DFT results

formula, method, remark, electronic reaction energy [eV], reaction free energy with each gas at 1 bar (200 °C) [eV], reaction free energy with each gas at 1 bar (300 °C) [eV], reaction free energy with each gas at 1 bar (400 °C) [eV]
reaction 5 MoH2Cp2(g) + 3 SiCl4(g) + 28/3 H2(g) → Mo5Si3(s) + 50/3 CH3CCH(g) + 12 HCl(g), r²SCAN+rVV10//rev-vdW-DF2, "this method missed its lab check, putting depositions too far uphill", 28.74, 17.30, 14.87, 12.47